DFT results

* gaseous Hf(EtCp)(NMe2)3, name: tris(dimethylamido)(ethylcyclopentadienyl)hafnium: ωB97X-D3(BJ) shortest centre–ligand Hf–C bond distance 2.503 Å, longest Hf–C distance from the central atom to a ligand 2.580 Å, shortest centre–ligand Hf–N bond distance 2.054 Å, longest Hf–N distance from the central atom to a ligand 2.059 Å, smallest EtCp-Hf-N angle 113 degrees, largest EtCp-Hf-N angle 117 degrees